DFT results

When MgNiPt2O6 (R3) is calculated with r²SCAN+U, the modulus of rigidity (G) is 76 GPa and the E is 202 GPa.

When LiMgN4ScW (Pc, monoclinic) is calculated with r²SCAN, the modulus of rigidity (G) is 55 GPa and the E is 143 GPa.